[PBE] MgHf2N3I in P4/mmm, Cu substituting for Mg, 1 in 4 (remark: doubtful): density of states within about 0.4 eV of the Fermi level = 0.195 states/eV per atom